HfGeO4 (P-4m2) | r2SCAN (remark: doubtful) | direction-averaged hole mass mh (harmonic mean) 1.624 mₑ